At the GGA-PBEsol level, AgHf2 in I4/mmm (+1.5% biaxial strain in the (001) plane) shows a lowest q = 0 optical phonon frequency ν_opt (minus sign if imaginary) of 109.7 cm-1.
At the DFT-LDA level, a sheet of TiS2 shows a lowest q = 0 optical phonon frequency ν_opt (minus sign if imaginary) of 155.7 cm-1.
According to vdW-DF2, Au5Sb in R32 has a lowest q = 0 optical phonon frequency ν_opt (minus sign if imaginary) of 38.53 cm-1.
According to MACE-MPA-0 (machine-learned potential), VZrN2 in P4/mmm has a lowest q = 0 optical phonon frequency ν_opt (minus sign if imaginary) of 99.27 cm-1.
At the PET-OMat-S (machine-learned potential) level, NbZrN2 in P-6m2 (+4.5% uniaxial strain along [11-20]) shows a lowest q = 0 optical phonon frequency ν_opt (minus sign if imaginary) of 138.1 cm-1.
At the vdW-DF level, graphite (C) in P63/mmc (+2% biaxial strain in the (0001) plane) (remark: doubtful) shows a lowest q = 0 optical phonon frequency ν_opt (minus sign if imaginary) of 45.80 cm-1.
According to DFT-LDA, Be2Li2SiS in P4mm (remark: doubtful) has a lowest q = 0 optical phonon frequency ν_opt (minus sign if imaginary) of 61.82 cm-1.
At the PET-OMat-S (machine-learned potential) level, ordered Pt2Ge0.5Si0.5 in P-6m2 shows a lowest q = 0 optical phonon frequency ν_opt (minus sign if imaginary) of -150.0 cm-1.
At the GFN1-xTB (tight binding) level, SnSi3 in Fmm2 shows a lowest q = 0 optical phonon frequency ν_opt (minus sign if imaginary) of 74.61 cm-1.
At the PET-MAD-S 1.6+D3(BJ) (machine-learned potential) level, ordered Hf0.5Ti0.5F4 in P2 shows a lowest q = 0 optical phonon frequency ν_opt (minus sign if imaginary) of 61.78 cm-1.
At the PET-OMat-S (machine-learned potential) level, ordered CoGe1.75Si0.25 in C2 shows a lowest q = 0 optical phonon frequency ν_opt (minus sign if imaginary) of 110.2 cm-1.
According to GGA-PBEsol, SiGe7 in P-43m has a lowest q = 0 optical phonon frequency ν_opt (minus sign if imaginary) of 65.72 cm-1.